First-principles data

LDA+SOC gives Sb4Te3 (space group R-3m) (uniaxial strain ∥ [11-20]: -4.5%) (remark: doubtful: it relaxed to a cell whose proportions differ from the given one's by over 8%) an energy relative to the unstrained structure of 9.437 meV per atom and a tension-positive uniaxial stress of -2.220 GPa.